ωB97X-D3(BJ) run on reactant complex of the gas-phase oxidative addition Cu(acac) + CH3OH → CuH(CH3O)(acac), singlet; acac: acetylacetonate finished: r_O–H (bond cleaved in the reaction) = 0.97 Å, O-H Mayer bond order (bond broken by the reaction) = 0.93, r_Cu–O (bond formed during the reaction) = 2.01 Å, Cu–O Mayer BO (bond made in the reaction) = 0.36, r_Cu–H (bond formed during the reaction) = 2.29 Å, Cu–H Mayer BO (bond made in the reaction) = 0.00